rev-vdW-DF2 gives the reaction Ni(dmap)* → Ni* + dmap* on Al/Ni-terminated NiAl(110) (dmap: 1-dimethylamino-2-propoxide) a TS Ni···N distance (bond cleavage) of 2.71 Å, a ν‡ (magnitude of the imaginary frequency, fixed slab) of 76 cm⁻¹, a net atomic Bader charges summed over the adsorbate in the transition state of -1.43 e and a ZPE correction to the forward barrier of -0.07 eV.
rev-vdW-DF2 predicts that the conversion of Ni(CH3N(CH3)CH2C(CH3)O) to Ni plus CH3N(CH3)CH2C(CH3)O (all adsorbed) on a NiSi2(111) slab terminated by Si atoms (remark: the surface itself rearranges; an earlier saddle may be higher) has a TS Ni···N distance (bond cleavage) of 3.08 Å, a ν‡ (magnitude of the imaginary frequency, fixed slab) of 57 cm⁻¹, a net atomic Bader charges summed over the adsorbate in the transition state of -1.57 e and a ZPE correction to the forward barrier of -0.04 eV.
rev-vdW-DF2 gives the reaction Ni(CH3N(CH2)CH2CH(CH3)O)* → Ni* + CH3N(CH2)CH2CH(CH3)O* on Ni-terminated δ-Ni2Si(100) (axes b < a < c) (remark: the barrier may be too low, as DFT didn't follow the whole path; DFT didn't follow the whole path) a TS Ni···N distance (bond cleavage) of 3.00 Å, a ν‡ (magnitude of the imaginary frequency, fixed slab) of 127 cm⁻¹, a net atomic Bader charges summed over the adsorbate in the transition state of -0.87 e and a ZPE correction to the forward barrier of -0.11 eV.